Simulation summary

We ran HSE06 configuration-coordinate curves, with band edges from PBE+U shifted to HSE06 on the 4 nm Ga₂₄In₁₂N₃₆ film with Li–O defect complexes and found that its barrier to non-radiative electron capture is 0.195 eV.
We ran HSE06 configuration-coordinate curves, with band edges from PBE+U shifted to HSE06 on Ga₂₃In₁₃N₃₆:Ba (4 nm thick) and found that its barrier to non-radiative electron capture is 0.0953 eV.
When the 8 nm Al₂Ga₁₇In₁₇N₃₆ film with Ca–P defect complexes is calculated with HSE06 configuration-coordinate curves, with band edges from PBE+U shifted to HSE06, the barrier to non-radiative electron capture is 0.136 eV.
We ran HSE06 configuration-coordinate curves, with band edges from PBE+U shifted to HSE06 on the 4 nm Al₁Ga₁₇In₁₈N₃₆ film with Ba–O defect complexes and found that its barrier to non-radiative electron capture is 0.124 eV.
We ran HSE06 configuration-coordinate curves, with band edges from PBE+U shifted to HSE06 on Al₉Ga₁₂In₁₅N₃₆:Ba (10 nm thick) and found that its barrier to non-radiative electron capture is 0.134 eV.